Q: What does PET-OMat-S (machine-learned potential) give for Sc2Co3Ga (R-3m) (+1% uniaxial strain along [1-100], other dimensions held)?
A: The lowest optical-branch frequency at the BZ center (negative for an imaginary mode) is 93.92 cm-1.

Q: What does DFT-PBEsol give for Cu2AgBa2 (R-3m, #166)?
A: The lowest optical-branch frequency at the BZ center (negative for an imaginary mode) is 30.78 cm-1.